{"formula": "monoclinic Li3NpO5", "sg": "C2/m", "xc": "r2SCAN+rVV10", "density [g/cm³]": 5.07, "energy above competing phases [meV/atom]": 158, "cohesive energy [eV/atom]": 5.07}